First-principles data

crystal; case; method; remark; quadrupole coupling C_Q of ¹⁷O [MHz]
InGaZnO4 quenched into the amorphous state at 3 K ps⁻¹; "O atom (bonded to 1 In and 2 Ga; to 1 In, 2 Ga and 1 Zn without the defect; 3.37 Å from the defect) at interstitial H (charge -1; as H on metal; nearest metals Zn at 1.7 Å, In at 1.8 Å, In at 2.8 Å, Ga at 3.3 Å and Zn at 3.5 Å)"; LAK on r²SCAN geometries; "such values missed their lab check; a learned potential made the glass; usually not the lowest form at this charge"; 5.59